Computed values

crystal & method & remark & refractive index at 633 nm \\
\hline
a-SiN:H (69 at.% Si, 9 at.% N and 22 at.% H, density 2.004 g/cm³) & r²SCAN with HSE06's shift & a learned potential made the glass; this method failed a lab check: refractive index & 3.457 \\
a-In33Zn8.8O58.2 & r²SCAN with HSE06's shift & a learned potential made the glass & 2.167 \\